Simulation summary

NpIr2Si2(100) surface (P4/nmm), 6.1 Å film
functional: PET-OMat-S (machine-learned potential)
remark: not the ground state
specific surface energy: 1.71 J m-2

cadmium pyrotantalate (C2/m)
functional: HSE06
calculated energy gap: 4.61 eV
lab value: Cd2Ta2O7 (Fd-3m): band gap 3.35 eV

LaIrAuAl5 (Imm2), neutral Au_Ir, 32-atom cell, from the pure elements
functional: PBEsol
energy of formation: 0.90 eV

Nb5C2 (C2/c)
functional: PBEsol
B0: 226 GPa

CuNi5Te8 (I-4m2), neutral V_Ni (4-fold site), 28-atom cell
functional: r2SCAN
avg. 1NN radial relaxation around the defect (+ outward, − inward): 0.068 Å
largest displacement of a host atom: 0.069 Å

Li2ZnSi(110) surface (F-43m), 4.2 Å film
functional: PBEsol
calculated energy gap: 0.00 eV

Sc6RuCo(100) surface (I4/mmm), 8.9 Å film
functional: PBEsol
vacuum work function: 3.49 eV

Ir2Al3 (P-3m1)
functional: LDA
density of electronic states g(E) within roughly 0.4 eV on either side of the Fermi level: 0.484 states/eV per atom

ZrMo3S6Te2 (P3m1), neutral Mo_Te (site 1 of 2), 36-atom cell, from the pure elements
functional: LDA
remark: doubtful: it includes the strain energy of another functional's geometry
energy of formation: 4.04 eV

Sb3AsSe8 (Cm)
functional: rev-vdW-DF2
electron effective mass m*: 0.27 m0

MoSnS4 (Pmmn)
functional: r2SCAN+rVV10
density of electronic states g(E) within roughly 0.4 eV on either side of the Fermi level: 0.387 states/eV per atom

Cu4ZnHgGe2S2Se6 (Cm)
functional: r2SCAN
remark: doubtful: the gap is so narrow that the bands may be crossed or inverted
calculated energy gap: 0.11 eV